- Cs2CoNiCl6 in P-3m1, no. 164: DFT-r2SCAN largest local magnetic moment (spin contribution) 2.603 Bohr magnetons
- In2GaAlN4 in I-4, no. 82, Cd on the In site (site 1 of 2), 1 in 8: DFT-PBE largest local magnetic moment (spin contribution) 0.146 Bohr magnetons